Calculated properties

SiO₂(101) (α-cristobalite, 4.9 single silanols/nm²), band of the O-H stretch of weakly hydrogen-bonded OH bonded to Ru and Si (one mode per cell) at the reacting site after the step O-H* + Ru(EtCp)(dmpd) → O-Ru(dmpd)* + EtCpH (dmpd = 2,4-dimethylpentadienyl), 1.6 nm² supercell by GGA-PBEsol (remark: not checked against measurements; the product may have lower forms; rough, from few k-points) → infrared intensity (per cell, summed over both in-plane directions) 720 km/mol
otherwise hydrogen-covered silicon (110) face, band of the Si-H stretch of SiH bonded to three Si (2 modes per cell) beside the reacting site before the step SiH2Cl2(g) → SiH2Cl* + Cl* (at two bonded surface atoms (bare Si and bare Si)), 1.3 nm² supercell by r2SCAN+rVV10 (remark: not checked against measurements) → infrared intensity (per cell, field normal to the surface) 18 km/mol
(0001) surface of β-Si₃N₄ bearing 6.0 NH₂ and 6.0 NH per square nanometer, band of the scissor of NH2 bonded to Si (the higher in wavenumber of 2 such; one mode per cell) at the reacting site after the step N-H* + N-Hf(NH2)3* → (N)2Hf(NH2)2* + NH3 (earlier: HfCl4 binds at N-H and loses Cl as HCl, then NH3 replaces the grafted group's Cl with NH2, releasing HCl (three times)), 1.5 nm² supercell by GGA-PBEsol (remark: not checked against measurements; the product may have lower forms) → infrared intensity (per cell, field normal to the surface) 5.1 km/mol